Calculated properties

Crystal & System & Method & Remark & Segregation energy from a substitutional site in bulk NiSi (negative if bound) [eV] \\
\hline
Ni substituting for Si at the (111) twin boundary in MnP-type NiSi & substituting on the most open Si site, one antisite atom per 1.14 nm² & r²SCAN & not checked against measurements; the antisite atom relaxes over 1 Å off that site & -0.21 \\